Simulation summary

[r2SCAN, Reuss's bound at 300 K] Na7AuSc6O14 [P-1]: r2SCAN Reuss-averaged bulk modulus at room temperature = 94.7 GPa